First-principles data

the gas-phase dissociative electron attachment e⁻ + LaH(NMe2)2 → La(NMe2)2⁻ + H was studied in ωB97M-V//ωB97X-D3(BJ) (remark: not checked against measurements), where its thermochemical threshold energy at 0 K equals 2.41 eV.

An I atom (bonded to Si, and to Ru of the surface; one of 3 alike) of intact adsorbed SiI4 on Ru(0001) with one hcp-bound O atom per four top-layer Ru atoms (2×2 periodicity) (coverage 0.99 per nm²) was studied in PBEsol ΔSCF on r²SCAN+rVV10 geometries (remark: its lab check passed, but had no case like this; at best metastable, as a reacted form is lower), where its core-level I 3d5/2 binding energy (from the Fermi level, calibrated to one measured line) equals 619.73 eV.

An ordered monolayer of the carboxylic acid C5H10O2 (R-COOH → RCOO* + H*, R = butyl, H* on a surface anion) on bare MgO(100) (3.25 molecules per nm², 2 per cell) was studied in r²SCAN+rVV10 on rev-vdW-DF2 geometries (remark: not checked against measurements), where its reaction energy per molecule (from the uncoated surface and the gas, negative if favourable) equals -1.91 eV.

Within ωB97M-V/SMD//B3LYP-D4, the cleavage of the Si-N bond in Si(NH2)3-NHSiH3 (Si3N4 cluster model) by aqueous HF in the presence of H3PO4 (3 further explicit waters, etchant at 1 mol/L, its parts already together, an alternative to the lowest path found, associative path) (remark: this method missed its lab check; the vibrations don't confirm a saddle; ωB97M-V's Si-N barriers are far below those from measured etch rates) is found to have a Gibbs energy barrier at 25 °C (largest rise from the reactants or any minimum reached first) of 50.7 kJ/mol.

Within r2SCAN, an O atom (bonded to 3 In and 1 Zn; 3.87 Å from the defect) at an O vacancy holding one H (charge -1; as H on metal; the missing O was bonded to 4 In; nearest metals In at 2.0 Å, In at 2.2 Å, In at 2.3 Å, In at 2.6 Å and Zn at 3.5 Å) in amorphous In-Zn oxide (In:Zn = 2:1) (remark: not checked against measurements; a learned potential made the glass; it may ionize in a larger cell; metals trap two of the electrons, and in HSE06 such forms are almost never as stable as charge +1; without the cell's charged background, about 0.2 eV higher per unit of positive charge; with the core hole its sign may differ) is found to have an initial-state O 1s binding-energy shift (relative to its element's mean in the defect-free film) of -0.48 eV and an initial-state O 1s binding-energy shift (relative to the same atom without the defect) of 0.02 eV.

Within HSE06 ΔSCF on r²SCAN+rVV10 geometries, a C atom (bonded to 4 F) of intact adsorbed CF4 on clean monoclinic ZrO2(-111) slab (coverage 0.75 per nm²) (remark: not checked against measurements; less sure, as electrons probably drifted into a level that the hole pulls down) is found to have a core-level C 1s binding-energy shift (relative to C bonded to 4 F in gaseous CF4) of -0.41 eV.

Within r²SCAN ΔSCF on r²SCAN+rVV10 geometries, an O atom (in C10H9Co2O4; bonded to C; O-C 1.17 Å; one of 2 alike) of reacted dicobalt hexacarbonyl tert-butylacetylene (split into C10H9Co2O4 (on Ir), 2 × CO (on Ir) and H (on Ir)) on bare Ir(111) (coverage 0.63 per nm²) (remark: its lab check passed, but had no case like this; other products may be lower) is found to have a core-level O 1s binding energy (from the Fermi level, calibrated to one measured line) of 530.94 eV.

A Br substitutional on O (Br_O) in Ga1 In1 O4 Zn1 in R3m, rhombohedral (ordered model, (1 Ga + 3 Zn)-coordinated O site, charge +1, no free-carrier scattering, 1e20 defects/cm³, averaged over directions) was studied in r²SCAN + T-matrix and Boltzmann transport (remark: this method missed its lab check on dopants that give free carriers; the defect's scattering is probably a little low; the real, disordered material conducts heat much less well), where its lattice thermal conductivity at 300 K (with only the defect's force-constant change) equals 20.0 W/(m K).

The band of the bend of OH bonded to Ga (one mode per cell) at the reacting site after the step Ga-O-H* + HfCl4 → Ga-O-HfCl3* + HCl (earlier: GaMe3 binds at O-H and loses Me as CH4, then H2O replaces the grafted group's Me with OH, releasing CH4 (twice)) on α-cristobalite SiO2(101) surface with 4.9 single silanol groups per nm² (1.6 nm² cell) was studied in r²SCAN+rVV10 (remark: such values missed their lab check in r2SCAN+rVV10; the product may have lower forms), where its harmonic wavenumber equals 879 cm-1.

Within HSE06 ΔSCF on r²SCAN+rVV10 geometries, an N atom (bonded to 2 C and Hf; one of 2 alike) of intact adsorbed HfCp(NMe2)3 on p(2×2) asymmetric-dimer phase of clean Si0.5Ge0.5(100) (coverage 0.82 per nm²) (remark: not checked against measurements; one random arrangement of the alloy; partly dissociated, with a bond stretched by over 18%; at best metastable, as a reacted form is lower) is found to have a core-level N 1s binding-energy shift (relative to N bonded to 2 C and Hf in gaseous HfCp(NMe2)3, a mean over 3 such atoms) of -0.33 eV.

Within HSE06 on r²SCAN geometries, an O atom (bonded to 1 In and 2 Ga at 1.89 to 2.10 Å) in a-InGaZnO (In:Ga:Zn = 1:4:1) (defect-free, quenched sample 4) (remark: such values missed their lab check; a learned potential made the glass) is found to have a quadrupole coupling C_Q of ¹⁷O of 4.49 MHz.

The etch step (*Si)GeCl3 + HF(g) + H2O(g) → *SiH + GeCl3F(g) + H2O(g) (HF breaking the last Ge-Si back bond, with H2O as the proton's relay) on Si(111), with one H on each top Si atom (1.15 nm² cell) was studied in r²SCAN+rVV10 (remark: not checked against measurements), where its co-adsorption energy of both molecules before reaction (negative if bound) equals -0.86 eV, its reaction energy (from the separated reactants to the separated products) equals 0.27 eV, its reaction energy (from the separated reactants to the adsorbed products, before desorption) equals -0.23 eV and its desorption energy of both gaseous products equals 0.50 eV.

*Hf(NH3)Br3 → *Hf(NH3)Br2 + *Br on the Hf/N-terminated HfN(100) facet was studied in RPBE//rev-vdW-DF2, where its activation barrier from the adsorbed reactant equals 0.27 eV.

the reaction MoO2Cl2* → MoOCl2* + O* on Mo(321) precovered with 5.4 Si per nm² (1.11 nm² cell) was studied in rev-vdW-DF2, where its Mo-O distance in the transition state (breaking bond) equals 2.51 Å, its magnitude of the transition state's imaginary frequency (rigid slab) equals 93 cm-1, its net Bader charge on the adsorbate in the transition state equals -2.29 e and its zero-point correction to the forward barrier equals -0.02 eV.

the reaction CoCp(CO)2* → CoCp(CO)* + CO* on Si-terminated CoSi2(111) precovered with 8.1 H per nm² (1.49 nm² cell) was studied in harmonic transition-state theory on RPBE//rev-vdW-DF2 (remark: the layer has a lower arrangement that the search missed; may be too fast, as any rise to the separated fragments isn't counted), where its log10 of the reaction probability per collision from the gas (300 °C, if the layer doesn't block it) equals -14.6.

a single S atom inserted into amorphous Ru50Ta50 (in one cell, at the highest saddle of the easiest endless path, with nearby atoms Ru 2.25, Ta 2.30, Ta 2.35, Ta 2.37, Ru 2.38, Ta 2.71 Å away) was studied in r2SCAN (remark: a learned potential made the glass; no mode is imaginary here, as the unstable one also moves the host), where its vibrational frequency of S in the fixed host (lowest of three modes) equals 181 cm⁻¹, its vibrational frequency of S in the fixed host (middle of three modes) equals 399 cm⁻¹ and its vibrational frequency of S in the fixed host (highest of three modes) equals 455 cm⁻¹.